DFT results

According to r2SCAN+rVV10, a surface Cu atom (bonded to 8 Cu, and to Mg of the adsorbate; level with the adsorbate-free surface's top heavy atom; one of 4 alike) beside reacted MgCp2 (split into C5H5Mg (on Cu) and C5H5 (on Cu)) on bare Cu(100) (coverage 0.99 per nm²) (remark: other products may be lower) has a shortest bond length Cu-Cu of 2.44 Å, a longest bond length Cu-Cu of 2.52 Å and a bond length Cu-Mg (to the adsorbate) of 2.78 Å.